Calculated properties

Crystal	System	Method	Remark	Result
Si(100)-(2×1):Cl with one Cl per dimer atom	reaction SnCl4 → SnCl3* + Cl* (opening one of the surface's Si-Si bonds), 1.18 nm² cell, gas at 10 Pa	transition-state theory on rev-vdW-DF2//r2SCAN+rVV10	this method missed its lab check on sticking probabilities; a lower path may exist; its electronic state is in doubt; the product can fall back, so it assumes a further step that takes 1 s	log10 of the net rate per site in s⁻¹ at 150 °C, for this reaction in the absence of competing ones -27.5; log10 of the net rate per site in s⁻¹ at 250 °C, for this reaction in the absence of competing ones -24.7; log10 of the net rate per site in s⁻¹ at 350 °C, for this reaction in the absence of competing ones -22.7; log10 of the net rate per site in s⁻¹ at 450 °C, for this reaction in the absence of competing ones -21.2
gaseous IrF3(NH2)	name: amidotrifluoroiridium	ωB97M-V//ωB97X-D3(BJ)	not checked against measurements	EA_v 3.12 eV; adiabatic EA 3.46 eV; E(neutral) − E(anion) at the anion's equilibrium geometry 3.73 eV
hydroxylated α-cristobalite SiO2(101) (single silanols, 4.9 OH/nm²)	band of the Ru-C stretch of CH bonded to two C and Ru (mixed with the skeletal bend at Ru bonded to five C and two O; skeletal bend at CH bonded to two C and Ru; one mode per cell) at the reacting site after the step O-H* + Ru(EtCp)(dmpd) → O-Ru(EtCp)* + Hdmpd (dmpd = 2,4-dimethylpentadienyl), 1.6 nm² cell	PBEsol	the product may have lower forms	mean internuclear distance r of the bonds taking part in the stretch 2.104 Å
amorphous oxide with a metal composition of In:Ga:Zn = 2:1:1	Zn atom (bonded to 4 O; 2.49 Å from the defect) at interstitial H (charge -1; as H on metal; nearest metals Ga at 1.9 Å, In at 2.0 Å, Zn at 2.5 Å, In at 3.0 Å and In at 3.1 Å)	HSE06 on r2SCAN geometries	such values missed their lab check; a learned potential made the glass; usually not the lowest form at this charge	nuclear quadrupole coupling constant C_Q of ⁶⁷Zn 31.3 MHz